With r2SCAN+rVV10, we obtain for RbNaPuBr₆ [P3̄1c, #163] a nearest-neighbour bond length d(Pu–Br) of 2.76 angstrom, a nearest-neighbour bond length d(Na–Br) of 2.93 angstrom and a nearest-neighbour bond length d(Rb–Br) of 3.36 angstrom.